{"compound": "CaPdAs", "space_group": "P6₃/mmc", "method": "r²SCAN", "wavelength of the reflectance dip [nm]": 670, "R at the reflectance dip [%]": 31}